{"formula": "monoclinic cobalt monogermanide", "case": "(311̄) slab, slab: large", "xc": "RPBE", "*SH adsorption energy ΔE from RPBE [eV]": -0.83, "*NH₃ adsorption energy ΔE from RPBE [eV]": -0.57, "DFT-RPBE adsorption energy of SH relative to that of NH₃ [eV]": -0.26}